Simulation summary

* amorphous WO3 with 4.1 OH per nm² (a model of tungsten's native oxide), carrying the product of O-H* + MoO2Cl2 → O-MoO2Cl* + HCl, H2 adsorbed, lateral cell area: 1.46 nm²: r2SCAN+rVV10 (remark: one patch of a glass that a learned potential made; the precursor's own reaction is doubtful) shortest H–O distance between the molecule and the surface (H in the molecule, O in the surface) 2.84 Å, Bader charge of the adsorbate 0.00 e
* TiN(111), with a full layer of O in the places of the next N, and H on one O in three, carrying the product of O-H* + RuCp2 → O-Ru(C5H5)* + CpH, H2 adsorbed, lateral cell area: 0.93 nm²: r2SCAN+rVV10 shortest H–O distance between the molecule and the surface (H in the molecule, O in the surface) 2.50 Å, Bader charge of the adsorbate 0.00 e
* methylated amorphous SiO2 (a model of SiOCH), with 2.8 Si-CH3 and 1.4 OH per nm², bis(ethylcyclopentadienyl)ruthenium adsorbed on a full inhibitor layer of acetic acid (bound by AcOH + OH* → C2H3O2* + H2O; 0.7 per nm²), 1.45 nm² cell: r2SCAN+rVV10 (remark: one patch of a glass that a learned potential made; the slab may have a lower form) shortest H–O distance between the molecule and the surface (H in the molecule, O in the surface) 2.48 Å, precursor Ru height relative to the top of the undisturbed layer (highest heavy atom) 1.3 Å, Bader charge of the adsorbate 0.02 e
* a-TiO2 slab with 4.1 surface OH per nm², H2O adsorbed on a full inhibitor layer of aniline (bound by aniline + OH* → C6H6N* + H2O; 2.7 per nm²), lateral cell area: 1.46 nm²: r2SCAN+rVV10 (remark: one patch of a glass that a learned potential made) shortest H–O distance between the molecule and the surface (H in the molecule, O in the surface) 1.91 Å, Bader charge of the adsorbate 0.00 e
* a-Ta2O5 slab with 4.7 surface OH per nm², tricarbonyl(trimethylenemethane)ruthenium adsorbed on a full inhibitor layer of aniline (bound by aniline + OH* → C6H6N* + H2O; 3.9 per nm²), less one molecule per cell,, lateral cell area: 1.27 nm²: r2SCAN+rVV10 (remark: one patch of a glass that a learned potential made; the slab has a lower form) shortest H–O distance between the molecule and the surface (H in the molecule, O in the surface) 2.36 Å, precursor Ru height relative to the top of the undisturbed layer (highest heavy atom) 1.3 Å, Bader charge of the adsorbate -0.02 e